When Cd<sub>3</sub>Ba<sub>4</sub>Li<sub>2</sub>P<sub>6</sub> in Cmcm, #63 is calculated with r2SCAN+rVV10, the average net Bader charge per Li atom is 0.87 e, the average net Bader charge per Ba atom is 1.31 e, the average net Bader charge per Cd atom is 0.43 e and the average net Bader charge per P atom is -1.38 e.